First-principles data

Compound	System	Method	Remark	Shortest bond length B-H [Å]	Longest bond length B-H [Å]	Height above the adsorbate-free surface's top heavy atom [Å]
hydroxylated m-HfO2(001) at a bridging OH coverage of 7.6 nm⁻²	B atom (in B2H6; bonded to 4 H) of reacted B2H6 (rearranged), coverage 0.95 per nm²	r2SCAN+rVV10	other products may be lower	1.20	1.29	1.8